Computed values

Formula & Symmetry & System & Method & Atomic volume [Å³ per atom] \\
\hline
trigonal InAlSb$_2$ & P3m1, no. 156 & (0001) biaxial strain, ε = -0.75% & N12 & 31 \\